First-principles data

DFT-LDA gives PbCd₃Se₂Te₂ [Amm2] a formation energy of -0.37 eV atom⁻¹. HSE gives In₃Ga₂As₂Sb₃ [R3m] a formation energy of -0.28 eV atom⁻¹. GGA-PBEsol predicts that MgSrNF [R3m] has a formation energy of -1.73 eV atom⁻¹. r²SCAN predicts that Cs₂Na₂OIBr [I4mm] has a formation energy of -1.60 eV atom⁻¹. HSE gives Rb₂MgH₄ [I4/mmm] (remark: doubtful: it includes the strain energy of another functional's geometry) a formation energy of -0.26 eV atom⁻¹. r2SCAN-L predicts that SrCaSb4 [P-1] has a formation energy of -0.71 eV atom⁻¹. PET-OMAD-S (machine-learned potential) predicts that SrCa3N2Br2 [Pm] has a formation energy of -1.52 eV atom⁻¹. HSE predicts that Nb₃Pd [Pm3̄n] (remark: doubtful: it includes the strain energy of another functional's geometry) has a formation energy of -0.22 eV atom⁻¹.